DFT (PBEsol) run on polar orthorhombic (Pca21) HfO2 with Mg on 6.25% of the cation sites and compensating vacancies on 3.12% of the O sites, (111) film at +2% biaxial strain, one quasi-random Hf30Mg2O62 cell, uniform polarization reversal through the tetragonal structure (remark: not checked against measurements; the tetragonal structure is distorted) finished: energy barrier for polarization reversal = 32.4 meV per formula unit, energy of the switched state relative to the initial state, with the dopant sites unchanged = -4.8 meV per formula unit, P_s along c (ΔP/2) = 42.8 μC/cm2
LAK on r2SCAN+rVV10 geometries run on 2H-stacked MoSe₂ (P63/mmc) in which antimony substitutes for 2.08% of the selenium atoms (impurity density 6.7×10²⁰ cm⁻³), bulk layered crystal, periodic array of neutral dopants, at the undoped r2SCAN+rVV10 lattice, no spin-orbit coupling (remark: not checked against measurements) finished: distance of the Fermi level below the top of the valence band when as many holes are added to the undoped host's rigid bands = 0.292 eV, g(E_F) of the undoped host in the rigid-band model at equal hole concentration = 3.9e+21 per eV per cm³
r2SCAN+rVV10 run on bare Ge(100), with buckled dimers (p(2×2)), surface Ge atom (bonded to 3 Ge, and to Al of the adsorbate; 0.2 Å below the adsorbate-free surface's top heavy atom) beside the adsorbed product of the step AlMe2(OiPr) → AlMe(OiPr)* + Me*, coverage 0.78 per nm² (remark: the product may have lower forms) finished: d_min(Ge–Ge) = 2.48 Å, largest bond length d(Ge–Ge) = 2.61 Å, germanium–aluminum bond distance to the adsorbate = 2.43 Å
rev-vdW-DF2 run on α-cristobalite SiO2(101) with 4.9 single silanols per nm², band of the antisymmetric N-C stretch of CH3 bonded to N (3 modes per cell) at the reacting site after the step Zn-O-H* + Hf(NMe2)4 → Zn-O-Hf(NMe2)3* + HNMe2 (earlier: ZnMe2 binds at O-H and loses Me as CH4, then H2O replaces the grafted group's Me with OH, releasing CH4), 1.6 nm² cell (remark: such values missed their lab check in r2SCAN+rVV10; the product may have lower forms) finished: intensity-weighted band centre (harmonic) = 1143 cm^-1
harmonic transition-state theory on r2SCAN+rVV10//rev-vdW-DF2 run on the reaction IrO(EtCp)* → IrO* + (EtCp)* on Ir(211) (remark: the same calculation in rev-vdW-DF2 missed its lab check on barriers; an adsorbate's ring lies on the surface, and has nearly left its metal; no saddle, as the path falls straight to the products) finished: base-10 logarithm of the forward reaction rate constant in s⁻¹ at 200 °C = 12.2, base-10 logarithm of the forward reaction rate constant in s⁻¹ at 300 °C = 12.3, base-10 logarithm of the forward reaction rate constant in s⁻¹ at 400 °C = 12.3
HSE06 ΔSCF on r2SCAN+rVV10 geometries run on bare (0001) surface of α-Al₂O₃, surface Al atom (bonded to 3 O, and to N of the adsorbate; 0.4 Å above the adsorbate-free surface's top heavy atom) beside intact adsorbed NH, coverage 0.73 per nm² finished: binding energy offset of the aluminum 2p3/2 photoemission peak from the substrate's own peak = 0.04 eV
rev-vdW-DF2 run on Ni(CH₂CHCH) on Al/Ni-terminated NiAl(110) with 6.4 preadsorbed Al(CH₃) per nm², 0.94 nm² cell (remark: the layer rearranges into a higher form than its reference, and a lower one may exist; an adsorbed state may be short-lived) finished: shortest Ni–Al bond length between adsorbate and surface = 2.25 Å, shortest adsorbate-surface Ni-Ni bond length = 2.70 Å
HSE06 on r2SCAN geometries run on amorphous In-Zn-O with In:Zn = 1:1, O atom (bonded to 3 In and 1 Zn; 3.55 Å from the defect) at an O vacancy holding one H (charge -1; as H on metal; the missing O was bonded to 1 In and 3 Zn; nearest metals Zn at 2.2 Å, Zn at 2.2 Å, Zn at 2.2 Å, In at 2.3 Å and Zn at 2.7 Å) (remark: such values missed their lab check; a learned potential made the glass; it may ionize in a larger cell; metals trap two of the electrons, and in HSE06 such forms are almost never as stable as charge +1) finished: ¹⁷O quadrupole coupling C_Q (eQV_zz/h) = 3.28 MHz
HSE06 on r2SCAN geometries run on amorphous In-Ga-Zn-O (In:Ga:Zn = 2:1:3), O atom (bonded to 1 In, 1 Ga and 1 Zn at 1.81 to 2.09 Å), defect-free, quenched sample 5 (remark: such values missed their lab check; a learned potential made the glass) finished: ¹⁷O quadrupole coupling C_Q (eQV_zz/h) = 4.47 MHz
r2SCAN + harmonic transition-state theory run on an O dangling bond (backed by one Si) near the interface of SiO2 on Si0.75Ge0.25(110) strained to Si, 5.7 Å into the amorphous SiO2 from interface 1, total charge 0, reaction: O-H + H′2 → O-H′ + HH′ (remark: one path at one site in one model; only H's modes are counted; no tunnelling; the same calculation in HSE06 missed its lab check) finished: ratio of forward rate constants for H and D, k_f(H)/k_f(D), at 125 °C = 2.9, ratio of forward rate constants for H and D, k_f(H)/k_f(D), at 400 °C = 2.5, reverse-rate isotope ratio, H over D, at T = 125 °C = 2.9, reverse-rate isotope ratio, H over D, at T = 400 °C = 2.5
DFT (r2SCAN) run on amorphous In-Ga-O with In:Ga = 2:1, O atom (bonded to 2 In and 2 Ga; to 1 In and 2 Ga without the defect; 3.45 Å from the defect) at interstitial H (charge +1; as a hydroxyl; nearest metals In at 2.6 Å, In at 2.8 Å, In at 2.8 Å, Ga at 3.3 Å and In at 3.6 Å) (remark: not checked against measurements; a learned potential made the glass; without the cell's charged background, about 0.2 eV higher per unit of positive charge; with the core hole its sign may differ) finished: initial-state O 1s core-level shift (CLS) from the mean O binding energy in the defect-free film = 0.02 eV, initial-state oxygen 1s core-electron binding energy minus that of the same atom without the defect = -0.19 eV
HISS run on O vacancy complexed with NH near the a-Al₂O₃/β-Ga₂O₃(2̄01) heterointerface, 1.1 Å into the amorphous Al2O3 from interface 1 (remark: one site in one model; shallow levels aren't counted; the passivant doesn't stay bonded at the defect; includes a wider rearrangement of the stack; a more oxidized form may be more stable; a charge that is stable in HSE06 wasn't tried in r2SCAN) finished: equilibrium charge state for E_F at E_V of β-Ga₂O₃ = 6 e, equilibrium charge state for E_F at E_C of β-Ga₂O₃ = 0.00 e
binary-encounter-Bethe (BEB) theory on Hartree-Fock orbitals with an ωB97M-V threshold run on gaseous InMePh, name: methyl(phenyl)indium (remark: this method missed its lab check) finished: total electron-impact ionization cross section at the peak = 19.9 Å²
rev-vdW-DF2 run on surface reaction N₂O_ads → NO_ads + N_ads on Mo(110) with 4.5 × 10¹⁴ cm⁻² of preadsorbed N(CH₃)₂, 1.12 nm² cell (remark: this method missed its lab check on clean surfaces' barriers; the layer rearranges into a higher form than its reference, and a lower one may exist; no saddle, as the path falls straight to the products) finished: peak energy of the proposed pathway relative to the adsorbed products at infinite separation = 2.56 eV
r2SCAN+rVV10 + harmonic transition-state theory on rescaled rev-vdW-DF2 geometries and vibrations run on diffusion of subsurface O toward the Co/Si-terminated CoSi(100) surface, the most weakly bound atom of an adsorbed layer of 10.3 O atoms/nm² (8 per cell), with the others left on the surface, from its most stable site up to 2.15 Å deep to that on the surface (remark: not checked against measurements; the slab may have a lower magnetic state; the highest saddle may be that of a move along the surface; the saddle leads to a state with another adatom moved) finished: log₁₀[k(200 °C)/s⁻¹] = 9.7, log₁₀[k(300 °C)/s⁻¹] = 10.4, log₁₀[k(400 °C)/s⁻¹] = 10.8
r2SCAN-D4/SMD//B3LYP-D4 run on the aqueous oxidation of the Si-Si bond of SiH2-Si on an edge of a ten-atom cage cut from silicon and capped with H, as on a (100) face (a cluster model of silicon) by peracetic acid with HF, 3 further explicit waters, etchant at 1 mol/L, its parts already together, an alternative to the lowest path found, one-step oxidation (remark: this method missed its lab check) finished: ΔG‡ at 25 °C (maximum rise in G from the reactants or any prior minimum) = 84.8 kJ mol⁻¹
ωB97M-V/SMD//B3LYP-D4 run on water-induced Sc–O bond scission in aqueous ScF₂(H₂O)-OSc(OH)₂(H₂O) (a molecular model of Sc₂O₃), 3 further explicit waters, in pure water, hydrolysis (remark: this method missed its lab check; includes the metal's uptake of water; the metal may hold too few waters; forms with a further bridge, which can be much lower, were left out) finished: relative electronic energy of the Sc–O cleavage transition state (separated reactants as zero) = -105.1 kJ mol⁻¹
hybrid DFT (HSE06) run on Si2N2O (space group Cmc21), Sb on Si's site, net spin 1 μB at charge 0 and 0 μB at charge -1 (remark: from an extrapolated curve; such barriers missed their lab check, and real ones can be far lower) finished: classical hole-capture energy barrier from the crossing of the configuration-coordinate curves, initial charge -1 = 1.24 eV
harmonic transition-state theory on r2SCAN+rVV10//rev-vdW-DF2 run on the reaction Al(CH3)3* → Al(CH3)2* + CH3* on Rh(111) precovered with 1.3 acac per nm², 1.57 nm² cell, acac: acetylacetonate (remark: the same calculation in rev-vdW-DF2 missed its lab check on clean surfaces' barriers; the slab's lower magnetic state isn't used; may be too fast, as any rise to the separated fragments isn't counted) finished: base-10 logarithm of the forward reaction rate constant in s⁻¹ at 200 °C = 12.7, base-10 logarithm of the forward reaction rate constant in s⁻¹ at 300 °C = 12.7, base-10 logarithm of the forward reaction rate constant in s⁻¹ at 400 °C = 12.7, log10(s_r) at 300 °C, with s_r the reactive sticking coefficient without blocking by the layer = 0.0
DFT (r2SCAN) run on interstitial O atom in the vicinity of the a-HfO₂/a-InGaZn₄O₇ interface, 1.6 Å into the amorphous HfO2 from interface 2, bonded to 1 O at charge +2, bonded to 1 Hf + 1 In + 2 Zn at charge -2, Fermi level at the VBM of amorphous InGaZn4O7, against O2 molecules (remark: one site in one model; not checked against measurements) finished: defect formation energy in charge state 0 = 0.80 eV
DFT (PBEsol) run on a CuInP2S6-type monolayer of CuBiP2Se6 in its polar form, the polar form is taken with its dipole pointing up, in an applied vertical field D/ε0, positive upward, atoms held fixed, steps are vacuum above minus below, without the applied field's own drop (remark: not checked against measurements) finished: Δφ (D/ε_0 = -2 V/nm) = -804.4 mV, Δφ (D/ε_0 = -1 V/nm) = -239.8 mV, Δφ (D/ε_0 = -0.4 V/nm) = 98.8 mV, Δφ (D/ε_0 = 0 V/nm) = 324.6 mV, Δφ (D/ε_0 = 0.4 V/nm) = 550.3 mV, Δφ (D/ε_0 = 1 V/nm) = 889.0 mV
r2SCAN+rVV10 run on monoclinic (P21/c) Hf0.75Zr0.25O2 with Si on 3.12% of the cation sites, stress-free, one quasi-random Hf23Zr8SiO64 cell finished: tr(ε^S)/3 (static, relative) = 17.7, minimum principal value of the static relative permittivity tensor at fixed strain = 14.9, intermediate principal low-frequency dielectric constant at constant strain, ionic plus electronic = 18.1, maximum principal value of the clamped static dielectric tensor (constant strain) = 20.2
DD-PBE0 on HSE06 geometries run on wurtzite AlN, Zr–vacancy complex (Zr_Al–Va_Al), charge -1, spin 1/2, about C1 symmetry, nucleus: Al with 4 N at 1.87 to 1.90 Å, 1.87 Å from the atom with the most spin finished: Voronoi atomic spin population ρ = 0.000 electrons
DFT (r2SCAN) run on HfO₂ (space group Pca2₁, No. 29), polar orthorhombic structure, axes b < c < a, in shear on (001) along [100], other stresses relaxed finished: frequency of the softest zone-centre optical mode under 7% shear strain (negative values denote imaginary modes) = 2.88 THz
HSE06 on r2SCAN+rVV10 geometries run on Be-substituted polar orthorhombic Hf₀.₅Zr₀.₅O₂ with Be on 3.12% of cation sites and 1.56% of the O sites vacant to compensate it, (001) film at 0% biaxial strain, one quasi-random Zr16Hf15BeO63 cell, lowest unconstrained path found for polarization reversal in 32 formula units finished: theoretical electronic band gap (at the transition state) = 5.55 eV
rev-vdW-DF2 run on inward diffusion of N at the stepped Ru(10-15) surface, the most weakly bound atom of an adsorbed layer of 4.9 N atoms/nm² (5 per cell), with the others left on the surface, from its most stable site up to 2.15 Å deep to that 2.15 to 4.3 Å deep (remark: not checked against measurements; not the effective barrier, as the route passes a lower minimum that would trap the atom) finished: energy of the saddle point relative to the starting site, without zero-point energy = 2.34 eV
LAK ΔSCF on r2SCAN geometries run on amorphous In-Ga-O with In:Ga = 1:1, In atom (with a share of the trapped electrons; neighbours O at 2.12, 2.14, 2.16, 2.18 and 2.20 Å; nearest metal Ga at 3.04 Å; 2.37 Å from the defect) at an O vacancy (charge 0; the missing O was bonded to 3 In and 1 Ga; nearest metals In at 1.7 Å, In at 2.0 Å, In at 2.4 Å, Ga at 2.4 Å and Ga at 3.4 Å) (remark: not checked against measurements; a learned potential made the glass) finished: In 3d chemical shift in binding energy, referenced to the average of all In sites in the defect-free film = -0.30 eV
optB88-vdW on rev-vdW-DF2 geometries run on bare β-Mo₂N(001), ordered monolayer of the amine C4H11N (R-NH2 → RNH2*, R = butyl), 5.54 molecules per nm², 1 per cell (remark: this kind of calculation missed its lab check; r2SCAN+rVV10's magnetism here may be an artefact; such changes were mostly too negative; noisy by about 0.05 eV; its size may be too small, as electrons can leak through the layer) finished: work function shift ΔΦ on coating = -2.53 eV
transition-state theory on RPBE with r2SCAN+rVV10's prefactor run on individual Ag adatom on W(110) at +3% (tensile) in-plane biaxial strain (remark: not checked against measurements) finished: per-path rate constant for hopping in the lowest-barrier direction at 25 °C = 8.2e+08 s⁻¹, per-path rate constant for hopping in the lowest-barrier direction at 100 °C = 3e+09 s⁻¹, per-path rate constant for hopping in the lowest-barrier direction at 250 °C = 1.3e+10 s⁻¹
optB88-vdW//rev-vdW-DF2 run on surface step ZrI₄* + SiI₃* → ZrI₃* + SiI₄* at the Si-terminated (021) surface of ZrSi₂ (axes c < a < b) (remark: the same calculation in rev-vdW-DF2 missed its lab check; a lower path, on which other bonds change too, may exist; the barrier may be far too high, as the top wasn't joined to the reactant; no saddle, as the path falls straight to the products; further bonds break past the saddle) finished: E_max(proposed path) − ΣE(separately adsorbed reactants) = 0.45 eV
DFT (PBEsol) run on Au (space group Fm-3m), Mg migration by the vacancy mechanism, path: the lowest for long-range travel, on Au's site, paired with a vacancy of Au finished: E_mig = 0.63 eV
DFT (r2SCAN) run on RuSi (space group Pm3̄m, No. 221), in compression along [100], other stresses relaxed finished: volumetric strain (expansion positive) under 0.8% compressive strain = -0.5 %, volumetric strain (expansion positive) under 2% compressive strain = -1.2 %, volumetric strain (expansion positive) under 4% compressive strain = -2.3 %, volumetric strain (expansion positive) under 6% compressive strain = -3.4 %, volumetric strain (expansion positive) under 8% compressive strain = -4.5 %, volumetric strain (expansion positive) under 10% compressive strain = -5.4 %